Q: What does LDA give for Ti<sub>3</sub>V (Fm-3m)?
A: The formation energy is 0.10 eV/atom.